Relaxed structures from a DFT study of Zn on Si's site next to interstitial Cr in Si (Fd-3m)

They can include metastable forms and reference structures, such as a clean host or a free molecule. Learned potentials proposed many of the starting structures, and made any amorphous part.

A periodic cell (CrSi255Zn, charge +1, net moment 3 μB), relaxed in HSE06:
257
Lattice="-10.8781 10.8781 10.8781 10.8781 -10.8781 10.8781 10.8781 10.8781 -10.8781" pbc="T T T"
Si 9.523 9.52 -9.519
Si 10.879 8.158 -8.158
Si 8.17 10.87 -8.146
Si 9.517 6.801 -6.799
Si 10.878 5.443 -5.44
Si 8.156 8.159 -5.441
Si 4.08 4.079 -4.08
Si 9.511 4.086 -4.084
Si 14.954 4.089 -4.079
Si 6.794 6.8 -4.083
Si 12.236 6.803 -4.081
Si 9.516 9.52 -4.081
Si 6.797 12.237 -4.08
Si 4.08 14.956 -4.081
Si 5.44 2.72 -2.72
Si 10.865 2.731 -2.711
Si 2.72 5.438 -2.721
Si 8.154 5.443 -2.72
Si 13.595 5.446 -2.718
Si 5.438 8.159 -2.721
Si 10.876 8.16 -2.72
Si 2.719 10.878 -2.721
Si 8.159 10.879 -2.721
Si 5.439 13.598 -2.721
Si 2.721 16.316 -2.72
Si 4.081 1.36 -1.359
Si 14.958 1.385 -1.361
Si 1.363 4.08 -1.359
Si 6.801 4.078 -1.361
Si 12.238 4.085 -1.362
Si 4.08 6.798 -1.362
Si 9.518 6.799 -1.362
Si 6.798 9.517 -1.362
Si 4.078 12.238 -1.362
Si 0.006 -0.001 0.002
Si 5.44 0 0
Si 10.891 -0.007 0.007
Si 16.412 0.095 0.049
Si 2.721 2.72 0
Si 8.16 2.717 0
Si 13.586 2.723 0.011
Si 5.44 5.438 -0.002
Si 10.877 5.441 0.001
Si 0.012 5.451 -0.004
Si 2.719 8.159 -0.004
Si 8.158 8.159 -0.002
Si 5.43 10.87 -0.004
Si 2.719 13.598 -0.002
Si 8.134 13.574 -0.001
Si 0.001 16.316 0.001
Si 15.024 -1.292 1.35
Si 4.081 -1.359 1.361
Si 1.363 1.361 1.361
Si 6.802 1.356 1.359
Si 12.231 1.362 1.366
Si 17.757 1.44 1.401
Si -1.337 4.102 1.366
Si 4.081 4.079 1.359
Si 9.518 4.078 1.358
Si 14.959 4.085 1.359
Si 1.365 6.805 1.359
Si 6.8 6.798 1.356
Si 12.243 6.799 1.354
Si -1.36 9.521 1.359
Si 4.075 9.514 1.356
Si 9.518 9.518 1.356
Si 1.358 12.239 1.356
Si 6.783 12.222 1.357
Si 4.078 14.958 1.356
Si 1.36 17.683 1.354
Si 5.44 -2.718 2.721
Si 2.721 0.001 2.721
Si 8.164 -0.004 2.715
Si 13.59 -0.007 2.707
Si 0.004 2.72 2.72
Si 5.439 2.716 2.716
Si 10.873 2.723 2.725
Si 16.309 2.731 2.732
Si -2.719 5.443 2.72
Si 2.718 5.438 2.718
Si 8.159 5.439 2.715
Si 13.596 5.441 2.72
Si -0.001 8.158 2.718
Si 5.437 8.157 2.713
Si 10.89 8.162 2.708
Si 2.717 10.877 2.713
Si 8.156 10.877 2.715
Si -0.001 13.598 2.716
Si 5.438 13.596 2.715
Si -2.717 16.312 2.725
Si 2.723 16.329 2.708
Si 10.829 -2.747 2.768
Si 4.078 -4.076 4.079
Si 9.477 -4.088 4.12
Si 1.36 -1.357 4.079
Si 6.8 -1.359 4.08
Si 12.233 -1.377 4.072
Si 17.667 -1.362 4.077
Si -1.354 1.364 4.087
Si 4.08 1.362 4.081
Si 9.518 1.355 4.079
Si 14.955 1.351 4.077
Si -4.075 4.086 4.087
Si 1.362 4.08 4.081
Si 6.803 4.072 4.073
Si 12.24 4.078 4.079
Si -1.36 6.801 4.081
Si 4.081 6.799 4.074
Si 9.541 6.793 4.057
Si -4.078 9.52 4.081
Si 1.36 9.52 4.074
Si 6.798 9.515 4.069
Si -1.367 12.242 4.073
Si 4.076 12.238 4.069
Si 9.515 12.229 4.082
Si 1.354 14.98 4.057
Si 6.789 14.955 4.082
Si 5.438 -5.434 5.441
Si 10.871 -5.445 5.449
Si 16.313 -5.435 5.433
Si 2.719 -2.717 5.439
Si 13.595 -2.722 5.44
Si 0.003 0.001 5.443
Si 5.439 0.001 5.438
Si 10.882 -0.004 5.433
Si 16.314 -0.003 5.44
Si -2.72 2.719 5.443
Si 2.719 2.722 5.441
Si 8.158 2.716 5.439
Si 13.597 2.717 5.437
Si -5.439 5.443 5.443
Si -0.005 5.434 5.436
Si 5.431 5.427 5.427
Si 10.882 5.439 5.439
Si 2.708 8.147 5.435
Si -2.718 8.159 5.441
Si 8.196 8.17 5.401
Si -5.438 10.879 5.438
Si -0.013 10.87 5.427
Si 5.45 10.889 5.431
Si -2.724 13.597 5.439
Si 2.73 13.636 5.401
Si 8.134 -2.718 5.463
Si 6.879 6.758 6.719
Si 1.318 12.318 6.719
Si 9.515 -6.801 6.808
Si 6.783 -4.076 6.815
Si 12.235 -4.082 6.8
Si 4.078 -1.357 6.799
Si 9.518 -1.359 6.798
Si 14.954 -1.363 6.799
Si 1.36 1.364 6.803
Si 6.797 1.36 6.8
Si 12.238 1.356 6.795
Si -1.36 4.08 6.803
Si 4.076 4.081 6.808
Si 9.525 4.072 6.795
Si -4.076 6.8 6.803
Si 1.353 6.792 6.796
Si 12.241 6.798 6.798
Si -6.797 9.517 6.799
Si -1.358 9.516 6.808
Si 4.08 9.52 6.773
Si 9.528 9.515 6.799
Si -4.079 12.237 6.8
Si 6.805 12.245 6.792
Si 5.533 8.109 8.064
Si 8.166 10.89 8.147
Si 2.67 10.973 8.064
Si 5.45 13.606 8.147
Si 10.882 -8.16 8.16
Si 8.156 -5.435 8.16
Si 5.43 -2.715 8.167
Si 10.877 -2.718 8.157
Si 2.719 0.002 8.159
Si 8.159 0.001 8.158
Si 0.004 2.726 8.163
Si 5.436 2.719 8.162
Si 10.882 2.716 8.158
Si -2.714 5.444 8.163
Si 8.17 5.427 8.167
Si 2.712 5.452 8.166
Si -5.438 8.159 8.159
Si 0.013 8.152 8.166
Si 10.884 8.157 8.16
Si -8.155 10.87 8.167
Si -2.721 10.875 8.162
Si 9.528 -9.518 9.522
Si 6.799 -6.789 9.522
Si 4.075 -4.075 9.522
Si 9.518 -4.076 9.519
Si 1.358 -1.357 9.517
Si 6.798 -1.357 9.519
Si 12.236 -1.359 9.516
Si -1.361 1.361 9.518
Si 4.076 1.36 9.521
Si 9.516 1.362 9.517
Si -4.079 4.079 9.518
Si 1.355 4.087 9.536
Si 6.789 4.081 9.521
Si 12.238 4.079 9.516
Si -6.797 6.798 9.517
Si -1.353 6.794 9.536
Si 4.146 6.809 9.451
Si 9.523 6.799 9.517
Si -9.514 9.514 9.522
Si -4.079 9.516 9.521
Si 6.824 9.52 9.517
Si 1.37 9.585 9.451
Si -1.358 12.229 9.521
Cr 3.968 9.407 9.63
Si 8.196 -8.12 10.867
Si 5.437 -5.432 10.88
Si 2.719 -2.715 10.878
Si 8.158 -2.717 10.878
Si -0.001 0.002 10.877
Si 5.438 0.002 10.878
Si 10.876 0.001 10.876
Si 2.716 2.719 10.881
Si 8.156 2.722 10.878
Si -5.438 5.438 10.877
Si -0.049 5.391 10.906
Si 5.431 5.452 10.885
Si 8.162 8.147 10.89
Si -8.155 8.159 10.878
Si -2.721 8.156 10.881
Zn 2.552 7.992 11.045
Si 6.8 -4.075 12.239
Si 4.08 -1.358 12.239
Si 1.356 1.358 12.241
Si 6.794 1.363 12.237
Si -1.401 4.039 12.247
Si 4.062 4.087 12.243
Si 9.517 4.08 12.236
Si -4.081 6.796 12.241
Si 6.801 6.793 12.244
Si -1.353 9.501 12.243
Si 1.238 6.677 12.359
Si 5.44 -2.718 13.599
Si 2.72 0.002 13.599
Si 8.154 0.001 13.594
Si -0.007 2.71 13.604
Si 5.435 2.726 13.593
Si -2.73 5.433 13.604
Si 2.692 5.39 13.646
Si 5.431 8.152 13.585
Si 4.062 6.794 14.95
Si 4.081 -4.079 14.958
Si 1.363 -1.36 14.957
Si 4.08 1.361 14.958
Si 1.35 4.039 14.998
Si 6.794 4.079 14.957
Si 2.721 -2.719 16.317
Si 0.004 -0.001 16.319
Si -2.715 2.725 16.312
Si 2.721 2.696 16.341
Si 1.363 1.344 17.693

A periodic cell (CrSi255Zn, net moment 4 μB), relaxed in HSE06:
257
Lattice="-10.8781 10.8781 10.8781 10.8781 -10.8781 10.8781 10.8781 10.8781 -10.8781" pbc="T T T"
Si 9.518 9.52 -9.517
Si 10.878 8.161 -8.158
Si 8.156 10.879 -8.158
Si 9.52 6.813 -6.786
Si 10.877 5.444 -5.433
Si 8.156 8.167 -5.434
Si 9.517 4.083 -4.077
Si 6.795 6.802 -4.081
Si 12.241 6.803 -4.078
Si 9.52 9.522 -4.081
Si 6.797 12.235 -4.08
Si 4.105 14.984 -4.076
Si 5.433 2.725 -2.72
Si 10.876 2.721 -2.718
Si 16.32 2.723 -2.72
Si 8.156 5.443 -2.719
Si 13.601 5.442 -2.72
Si 5.436 8.162 -2.72
Si 10.88 8.165 -2.722
Si 8.159 10.875 -2.723
Si 5.437 13.593 -2.721
Si 4.077 1.362 -1.36
Si 9.518 1.359 -1.36
Si 14.962 1.362 -1.363
Si 6.801 4.076 -1.361
Si 12.239 4.084 -1.364
Si 4.09 6.785 -1.366
Si 9.518 6.807 -1.367
Si 6.799 9.517 -1.361
Si 4.07 12.24 -1.352
Si 9.52 12.229 -1.367
Si 1.361 14.948 -1.352
Si 6.796 14.952 -1.362
Si 4.073 17.675 -1.362
Si 1.427 9.455 -1.252
Si -0.001 0.003 0.002
Si 5.437 0.002 -0.002
Si 2.717 2.722 -0.002
Si 8.158 2.717 -0.001
Si 13.599 2.722 -0.007
Si 5.445 5.431 0.004
Si 10.879 5.449 -0.011
Si 8.159 8.159 0.001
Si -0.002 10.877 0.048
Si 5.442 10.877 -0.001
Si 2.719 13.597 0.013
Si 8.159 13.584 -0.015
Si 5.435 16.314 -0.006
Si 2.705 19.038 -0.015
Si 2.798 8.122 0.073
Si 12.24 1.363 1.349
Si 9.52 4.092 1.343
Si 1.362 1.361 1.362
Si 6.803 1.354 1.362
Si 17.683 1.361 1.353
Si -1.357 4.077 1.365
Si 4.081 4.074 1.362
Si 14.958 4.08 1.355
Si 1.355 6.788 1.371
Si 6.803 6.797 1.362
Si 12.239 6.806 1.353
Si -1.372 9.507 1.378
Si 4.115 9.527 1.399
Si 9.519 9.518 1.361
Si 1.366 12.245 1.383
Si 6.8 12.237 1.357
Si -1.351 14.994 1.399
Si 4.081 14.959 1.365
Si 1.358 17.678 1.357
Si 10.869 -2.719 2.724
Si 16.312 -2.716 2.719
Si 2.724 0.001 2.72
Si 8.159 -0.008 2.724
Si 13.609 -0.003 2.693
Si 0.001 2.717 2.723
Si 5.442 2.713 2.72
Si 10.874 2.731 2.693
Si 16.326 2.723 2.71
Si -2.717 5.438 2.722
Si 2.723 5.432 2.727
Si 8.161 5.434 2.719
Si 13.601 5.448 2.71
Si 0.003 8.155 2.73
Si 5.461 8.154 2.743
Si 10.879 8.157 2.721
Si -2.723 10.881 2.73
Si 2.723 10.875 2.736
Si 8.161 10.879 2.72
Si -0.004 13.602 2.736
Si 5.438 13.592 2.719
Si -2.725 16.34 2.743
Si 2.713 16.317 2.719
Si 6.766 -1.387 4.039
Si 14.95 -4.075 4.08
Si 1.363 -1.359 4.078
Si 17.672 -1.359 4.08
Si 12.247 -1.339 4.056
Si -1.36 1.358 4.081
Si 4.092 1.352 4.087
Si 9.539 1.37 4.056
Si 14.969 1.354 4.059
Si -4.076 4.079 4.08
Si 1.362 4.073 4.085
Si 6.803 4.072 4.079
Si 12.231 4.091 4.059
Si -1.359 6.795 4.085
Si 4.082 6.795 4.085
Si 9.519 6.795 4.08
Si -4.084 9.519 4.085
Si 1.36 9.515 4.089
Si 6.812 9.521 4.092
Si -1.364 12.239 4.089
Si 4.081 12.237 4.088
Si -4.083 14.961 4.085
Si 1.359 14.96 4.088
Si 6.795 14.953 4.073
Si 4.075 17.674 4.073
Si 8.057 -2.82 5.344
Si 10.862 -5.419 5.439
Si 16.31 -5.434 5.439
Si 2.723 -2.719 5.437
Si 13.579 -2.712 5.428
Si 0.003 0 5.438
Si 5.458 -0.015 5.439
Si 10.9 0.022 5.393
Si 16.311 0.001 5.441
Si -2.72 2.718 5.44
Si 2.726 2.714 5.44
Si 8.165 2.702 5.427
Si 13.66 2.782 5.394
Si 0.002 5.435 5.443
Si 5.443 5.432 5.439
Si 10.879 5.434 5.441
Si -5.423 5.456 5.436
Si -2.716 8.163 5.44
Si 2.723 8.155 5.445
Si 8.166 8.157 5.445
Si -5.444 10.881 5.443
Si -0.005 10.874 5.444
Si 5.443 10.878 5.445
Si -2.724 13.601 5.445
Si 2.706 13.584 5.444
Si 5.405 16.284 5.435
Zn 9.407 -1.471 6.593
Si 12.301 1.424 6.708
Si 9.516 -6.792 6.798
Si 14.951 -6.792 6.8
Si 6.76 -4.118 6.772
Si 12.215 -4.046 6.809
Si 4.086 -1.362 6.798
Si 14.944 -1.368 6.792
Si 6.832 1.337 6.808
Si 1.364 1.358 6.798
Si -1.36 4.076 6.801
Si 4.086 4.073 6.8
Si 9.51 4.066 6.792
Si -4.072 6.807 6.801
Si 1.361 6.795 6.802
Si 6.801 6.796 6.797
Si 12.234 6.798 6.799
Si -6.803 9.519 6.801
Si -1.361 9.517 6.803
Si 4.082 9.517 6.801
Si 9.521 9.521 6.797
Si -4.084 12.24 6.802
Si 1.351 12.23 6.803
Si 6.803 12.242 6.8
Si 4.059 14.937 6.798
Si 8.155 -5.425 8.15
Si 5.452 -2.723 8.15
Cr 10.784 -0.093 8.086
Si 10.876 -8.153 8.156
Si 13.582 -5.427 8.151
Si 10.893 -2.696 8.224
Si 2.724 -0.002 8.156
Si 8.182 0.016 8.224
Si 13.593 0.004 8.156
Si 0.003 2.716 8.158
Si 5.45 2.705 8.151
Si 10.881 2.715 8.156
Si -2.72 5.437 8.158
Si 2.724 5.434 8.158
Si 8.161 5.437 8.158
Si 13.593 5.437 8.157
Si -5.442 8.159 8.158
Si 0 8.156 8.16
Si 5.442 8.156 8.159
Si 10.874 8.159 8.156
Si -2.723 10.879 8.16
Si 2.72 10.877 8.16
Si 8.164 10.881 8.156
Si 9.521 -9.515 9.518
Si 6.805 -6.791 9.515
Si 12.235 -6.794 9.517
Si 4.087 -4.073 9.515
Si 9.517 -4.07 9.527
Si 1.363 -1.356 9.518
Si 6.808 -1.361 9.527
Si 4.084 1.358 9.517
Si 1.362 4.078 9.518
Si 6.784 4.091 9.512
Si -1.361 6.796 9.519
Si 4.075 6.802 9.518
Si 9.516 6.8 9.517
Si -4.083 9.518 9.519
Si 1.359 9.518 9.518
Si 6.806 9.519 9.512
Si 12.228 9.521 9.511
Si 9.454 1.427 9.627
Si 8.162 -8.154 10.875
Si 5.44 -5.437 10.876
Si 10.872 -5.441 10.878
Si 2.724 -2.716 10.875
Si 8.152 -2.725 10.889
Si 0.002 0 10.88
Si 5.437 -0.005 10.878
Si 2.722 2.718 10.877
Si 0.001 5.437 10.876
Si 5.431 5.446 10.882
Si 10.876 5.442 10.877
Si -2.722 8.157 10.876
Si 2.717 8.159 10.878
Si 8.158 8.16 10.879
Si -0.002 10.877 10.876
Si 5.449 10.879 10.867
Si 8.122 2.798 10.951
Si 6.795 -4.083 12.246
Si 4.077 -1.357 12.243
Si 1.361 1.362 12.24
Si 6.787 1.356 12.25
Si -1.36 4.059 12.215
Si 4.074 4.081 12.24
Si -4.085 6.794 12.23
Si 1.353 6.804 12.24
Si 6.797 6.803 12.24
Si -6.82 9.518 12.215
Si -1.362 9.517 12.236
Si 4.091 9.521 12.221
Si 5.437 -2.717 13.6
Si 2.717 0.001 13.601
Si 0.001 2.725 13.598
Si 5.431 2.724 13.605
Si -2.722 5.408 13.562
Si 2.713 5.443 13.598
Si -5.471 8.157 13.563
Si -1.387 6.767 14.917
Si 4.078 -4.075 14.958
Si 1.358 -1.359 14.959
Si -1.359 1.364 14.956
Si 4.073 1.363 14.963
Si 1.351 4.092 14.965
Si 2.717 -2.719 16.318
Si 0 0.003 16.316
Si -2.72 2.723 16.315
Si 2.713 2.727 16.318
Si 1.358 1.364 17.677
Si 2.716 0.003 19.036

A periodic cell (CrSi255Zn, charge -1, net moment 5 μB), relaxed in HSE06:
257
Lattice="-10.8781 10.8781 10.8781 10.8781 -10.8781 10.8781 10.8781 10.8781 -10.8781" pbc="T T T"
Si 9.518 9.518 -9.518
Si 10.878 8.158 -8.159
Si 8.157 10.876 -8.158
Si 9.517 6.804 -6.795
Si 9.517 12.228 -6.788
Si 10.877 5.439 -5.44
Si 8.156 8.161 -5.437
Si 10.88 10.873 -5.434
Si 8.157 13.597 -5.437
Si 9.517 4.079 -4.079
Si 6.795 6.801 -4.077
Si 12.238 6.8 -4.081
Si 9.517 9.518 -4.079
Si 6.795 12.237 -4.08
Si 4.098 14.977 -4.082
Si 10.876 2.719 -2.719
Si 2.731 5.433 -2.727
Si 8.156 5.44 -2.72
Si 13.596 5.44 -2.721
Si 5.434 8.16 -2.721
Si 10.878 8.162 -2.723
Si 8.156 10.876 -2.721
Si 5.436 13.597 -2.719
Si 2.718 16.315 -2.719
Si 9.518 1.359 -1.356
Si 1.378 4.068 -1.363
Si 6.8 4.077 -1.358
Si 12.237 4.082 -1.362
Si 4.079 6.797 -1.358
Si 9.517 6.807 -1.368
Si 1.357 9.494 -1.358
Si 6.795 9.517 -1.362
Si 4.07 12.23 -1.368
Si 9.517 12.234 -1.365
Si 6.797 14.955 -1.361
Si 4.076 17.676 -1.361
Si 0 -0.001 0
Si 5.443 -0.002 0.004
Si 10.878 0 0.005
Si 2.729 2.711 0.003
Si 8.158 2.719 0.003
Si 13.598 2.72 -0.004
Si 5.44 5.439 0
Si 10.877 5.452 -0.013
Si 2.731 8.166 0.006
Si 8.156 8.159 -0.001
Si 5.435 10.876 -0.004
Si 2.715 13.594 -0.005
Si 8.159 13.592 -0.007
Si 2.713 19.037 -0.007
Si 0.039 5.378 0.061
Si 9.52 4.099 1.34
Si 9.519 -1.359 1.368
Si 1.362 1.355 1.363
Si 6.806 1.352 1.369
Si 12.241 1.364 1.358
Si 17.679 1.36 1.358
Si -1.363 4.052 1.388
Si 4.085 4.076 1.363
Si 14.957 4.08 1.36
Si 1.378 6.802 1.372
Si 6.8 6.797 1.362
Si 12.237 6.801 1.358
Si 4.089 9.515 1.368
Si 9.517 9.518 1.36
Si 1.354 12.232 1.352
Si 6.797 12.232 1.352
Si -1.364 14.967 1.368
Si 4.075 14.954 1.354
Si 1.353 17.676 1.352
Si 10.875 -2.714 2.737
Si 16.314 -2.72 2.72
Si 2.724 -0.002 2.721
Si 8.164 -0.002 2.737
Si 13.624 -0.002 2.692
Si 0.003 2.702 2.737
Si 5.444 2.716 2.723
Si 10.875 2.747 2.692
Si 16.32 2.72 2.719
Si -2.719 5.44 2.721
Si 2.729 5.436 2.728
Si 8.158 5.436 2.72
Si 13.598 5.443 2.719
Si -0.001 8.158 2.717
Si 5.446 8.159 2.726
Si 10.876 8.158 2.721
Si 2.718 10.876 2.715
Si 8.158 10.879 2.719
Si -0.002 13.596 2.715
Si 5.436 13.589 2.71
Si -2.719 16.324 2.726
Si 2.71 16.314 2.71
Si 9.494 -4.081 4.082
Si 14.948 -4.071 4.087
Si 1.362 -1.361 4.079
Si 6.796 -1.384 4.082
Si 17.673 -1.359 4.08
Si 12.264 -1.333 4.052
Si 4.086 1.354 4.085
Si 9.545 1.387 4.052
Si 14.959 1.364 4.075
Si -4.077 4.081 4.08
Si 1.362 4.076 4.084
Si 6.806 4.071 4.087
Si 12.242 4.082 4.075
Si -1.358 6.8 4.079
Si 4.086 6.798 4.085
Si 9.518 6.796 4.08
Si -4.079 9.521 4.079
Si 1.359 9.517 4.077
Si 6.803 9.518 4.083
Si 12.227 9.518 4.09
Si -1.362 12.238 4.077
Si 4.076 12.233 4.076
Si 6.802 14.946 4.061
Si -4.081 14.965 4.085
Si 1.355 14.955 4.076
Si 4.067 17.68 4.061
Si 10.877 -5.423 5.44
Si 16.313 -5.435 5.441
Si 2.722 -2.72 5.44
Si 8.151 -2.727 5.432
Si 13.58 -2.714 5.442
Si 5.455 -0.001 5.44
Si 16.312 0 5.439
Si 10.955 0.077 5.362
Si 2.724 2.718 5.441
Si 8.164 2.702 5.442
Si 13.624 2.747 5.441
Si 0 5.439 5.44
Si 5.443 5.435 5.441
Si 10.878 5.434 5.439
Si -5.426 5.452 5.44
Si -2.716 8.162 5.438
Si 2.719 8.158 5.438
Si 8.16 8.157 5.441
Si -5.44 10.879 5.44
Si -0.005 10.873 5.437
Si 5.438 10.878 5.439
Si 10.873 10.881 5.444
Si -2.72 13.598 5.438
Si 2.701 13.58 5.436
Si 5.378 16.257 5.4
Si 6.73 -4.147 6.712
Zn 9.636 -1.241 6.68
Si 9.522 -6.791 6.794
Si 12.235 -4.081 6.823
Si 4.086 -1.355 6.794
Si 14.948 -1.359 6.798
Si 1.362 1.36 6.8
Si 6.796 1.358 6.823
Si 12.264 1.387 6.772
Si -1.36 4.079 6.8
Si 4.071 4.089 6.803
Si 9.519 4.071 6.798
Si -4.072 6.807 6.8
Si 1.355 6.804 6.799
Si 6.8 6.796 6.801
Si 12.237 6.796 6.798
Si -6.799 9.518 6.8
Si -1.36 9.518 6.8
Si 4.079 9.518 6.799
Si 9.518 9.517 6.799
Si -4.075 12.234 6.799
Si 1.349 12.228 6.8
Si 6.799 12.238 6.797
Si -6.79 14.95 6.803
Si 4.051 14.93 6.801
Cr 8.205 -2.673 8.112
Si 10.877 -8.155 8.159
Si 8.159 -5.441 8.158
Si 5.437 -2.719 8.158
Si 10.885 -2.727 8.166
Si 2.722 -0.001 8.159
Si 8.151 0.007 8.166
Si 13.58 -0.002 8.153
Si 0 2.72 8.159
Si 5.433 2.731 8.151
Si 10.875 2.702 8.153
Si -2.719 5.44 8.16
Si 2.713 5.446 8.158
Si 8.16 5.434 8.157
Si -5.439 8.159 8.16
Si -0.003 8.161 8.161
Si 5.439 8.157 8.158
Si 10.876 8.157 8.157
Si -8.159 10.879 8.159
Si -2.718 10.876 8.161
Si 2.718 10.876 8.159
Si 8.162 10.879 8.155
Si -5.432 13.591 8.158
Si 5.439 13.596 8.158
Si 9.52 -9.518 9.518
Si 6.799 -6.795 9.518
Si 4.082 -4.079 9.518
Si 1.36 -1.357 9.518
Si 4.067 1.378 9.515
Si 9.494 1.358 9.52
Si 1.353 4.087 9.519
Si 6.797 4.079 9.52
Si 12.23 4.071 9.51
Si -1.362 6.801 9.521
Si 4.076 6.8 9.52
Si 9.516 6.796 9.517
Si -4.078 9.517 9.521
Si 1.358 9.519 9.522
Si 6.806 9.517 9.51
Si 12.233 9.518 9.513
Si -6.792 12.232 9.519
Si 4.081 12.238 9.516
Si 9.605 -4.148 9.587
Si 6.731 -1.273 9.587
Si 8.159 -8.16 10.877
Si 5.438 -5.439 10.879
Si 2.717 -2.718 10.877
Si 8.159 -2.719 10.88
Si -0.001 0.001 10.878
Si 5.378 0.039 10.939
Si 10.877 -0.001 10.862
Si 2.71 2.729 10.881
Si 8.166 2.731 10.884
Si -5.44 5.439 10.877
Si -0.002 5.444 10.882
Si 5.439 5.44 10.878
Si 10.876 5.435 10.874
Si -2.719 8.16 10.883
Si 2.718 8.159 10.881
Si 8.159 8.157 10.878
Si 5.452 10.877 10.865
Si 6.799 -4.079 12.235
Si 9.522 -1.355 12.23
Si 1.355 1.363 12.241
Si 6.802 1.378 12.25
Si -1.364 4.072 12.228
Si 4.075 4.086 12.241
Si -4.082 6.797 12.238
Si 1.352 6.807 12.247
Si 6.797 6.8 12.241
Si -6.807 9.515 12.228
Si 4.098 9.521 12.219
Si 4.051 -1.362 12.266
Si 5.439 -2.718 13.599
Si 2.702 0.004 13.615
Si 8.158 -0.001 13.595
Si -0.002 2.724 13.599
Si 5.436 2.729 13.606
Si -2.712 5.433 13.586
Si 2.715 5.445 13.601
Si -5.445 8.166 13.586
Si 4.081 -4.077 14.958
Si -1.361 1.362 14.958
Si 4.076 1.363 14.962
Si 1.354 4.087 14.963
Si 2.718 -2.72 16.319
Si -2.72 2.723 16.318
Si 2.718 2.724 16.319
Si 1.359 1.362 17.678
